crystal  symmetry  theory  volume per atom [Å³ per atom]
RhVTi2  P4/mmm  DFT-PBEsol  14.4
WNiB2  Pm  DFT-r2SCAN  9.3